Calculated properties

MACE-MPA-0 (machine-learned potential) gives As1 B1 N4 Si1 [R3, #146] a compression modulus of 124 GPa.

MACE-MPA-0 (machine-learned potential) predicts that Ba1 O8 Si2 Sr2 Zn1 [P-3m1, #164] has a compression modulus of 103 GPa.

PET-OMat-S (machine-learned potential) predicts that HfZrRe4 [F-43m] has a compression modulus of 242 GPa.

SevenNet-0 (machine-learned potential) gives F6 Na1 Rh1 [R-3, #148] (remark: doubtful: it relaxed to a cell whose proportions differ from the given one's by over 8%) a compression modulus of 7 GPa.

DFT-PBEsol predicts that F6 La1 Rh1 [R-3, #148] has a compression modulus of 4 GPa.

PET-OMat-S (machine-learned potential) gives Ca2Pd3Si [R-3m] a compression modulus of 90 GPa.

PET-MAD-S 1.6 (machine-learned potential) gives Rb2NaCaF6 [Fm-3m] a compression modulus of 36 GPa.

PET-OMat-S (machine-learned potential) gives NiSbSe [Pmn21] a compression modulus of 88 GPa.

PET-MAD-S 1.6 (machine-learned potential) predicts that Al1 Ga1 In1 Sb3 [Cmc21, #36] has a compression modulus of 47 GPa.

DFT-PBEsol gives LiInS2 [P-3m1] a compression modulus of 53 GPa.

PET-OMat-S (machine-learned potential) predicts that Ce2 N2 Te1 [P-3m1, #164] has a compression modulus of 90 GPa.

PET-OMAD-S (machine-learned potential) gives ordered Ga0.5Al1.5BP3 [P3m1, #156] a compression modulus of 98 GPa.